formula	space group	functional	incompressibility [GPa]
HfTiC2	P4/nmm, no. 129	MACE-MPA-0 (machine-learned potential)	245
BaCd2As2	C2/m, no. 12	PET-OMAD-S (machine-learned potential)	47